Simulation summary

r2SCAN predicts that Ag1 Cu8 (I4/mmm) has a shear modulus of 50 GPa and a Young's modulus of 135 GPa. r2SCAN predicts that Al1 Cu2 Ga1 Se4 (I-4) has a shear modulus of 32 GPa and a Young's modulus of 83 GPa. r2SCAN predicts that Al1 Fe1 H6 Li1 (P63) has a shear modulus of 31 GPa and a Young's modulus of 76 GPa. r2SCAN gives CaLaC (R3m) a shear modulus of 13 GPa and a Young's modulus of 34 GPa.